We ran DFT-PBEsol on copper incorporated on the zinc sublattice in ZnSiO₃ (Ibam, No. 72) (1 of 8 replaced) and found that its net μ_spin per cell is 1 μ_B and its maximum site-projected spin moment is 0.642 μ_B. We ran DFT-r2SCAN on zirconium incorporated on the lutetium sublattice in Lu₂MoO₆ (I4̄2m, No. 121) (1 of 8 replaced) and found that its net μ_spin per cell is 1 μ_B and its maximum site-projected spin moment is 0.440 μ_B. We ran r2SCAN+rVV10 on cesium incorporated on the barium sublattice in BaCrS₂ (P4/nmm, No. 129) (1 of 8 replaced) (remark: doubtful: the moment doesn't fit the electron count, so bands are partly filled on this k-mesh) and found that its net μ_spin per cell is 0.555 μ_B and its maximum site-projected spin moment is 3.222 μ_B. We ran DFT-HSE06 on Sb substituting for Cd (site 1 of 2) in Cd3ZnTe4 (I-42m) (1 in 12) (remark: doubtful) and found that its net μ_spin per cell is 0.250 μ_B and its maximum site-projected spin moment is 0.100 μ_B. When gold incorporated on the titanium sublattice in anatase (TiO₂) (1 of 10 replaced) is calculated with DFT (LDA), the net μ_spin per cell is 0.999 μ_B and the maximum site-projected spin moment is 0.358 μ_B. When a neutral fluorine interstitial in Rb₂CrF₅ (P4/mmm, No. 123) (calculated in a cell of 32 atoms) is calculated with v2-sregTM (remark: doubtful), the net μ_spin per cell is 0.003 μ_B and the maximum site-projected spin moment is 2.539 μ_B. We ran DFT-r2SCAN on a neutral vacancy on the silicon sublattice (site 1 of 2) in ordered Ge₀.₅Si₂.₅N₄ (I4̄, No. 82) (calculated in a cell of 28 atoms) (remark: doubtful: the cell isn't fully relaxed) and found that its net μ_spin per cell is 4 μ_B and its maximum site-projected spin moment is 0.547 μ_B. We ran DFT-PBEsol on neutral antisite copper on the tellurium sublattice in a sheet of Cu₂TeCl₆ (calculated in a cell of 36 atoms) and found that its net μ_spin per cell is 1 μ_B and its maximum site-projected spin moment is 0.392 μ_B. When nickel incorporated on the gallium sublattice in β-GaN (1 of 16 replaced) is calculated with DFT (LDA), the net μ_spin per cell is 3 μ_B and the maximum site-projected spin moment is 1.618 μ_B. We ran DFT-r2SCAN on a neutral vacancy on the lanthanum sublattice (12-fold site) in La₃Si₂N₃O₄ (I4̄m2, No. 119) (calculated in a cell of 60 atoms) (remark: doubtful) and found that its net μ_spin per cell is 0.327 μ_B and its maximum site-projected spin moment is 0.054 μ_B. When chromium incorporated on the antimony sublattice in famatinite (Cu₃SbS₄) (1 of 4 replaced) is calculated with HSE12s, the net μ_spin per cell is 1.332 μ_B and the maximum site-projected spin moment is 2.675 μ_B. When iron incorporated on the tungsten sublattice in WSi₂O₆ (C2/c, No. 15) (1 of 4 replaced) is calculated with OFR2, the net μ_spin per cell is 4 μ_B and the maximum site-projected spin moment is 3.865 μ_B.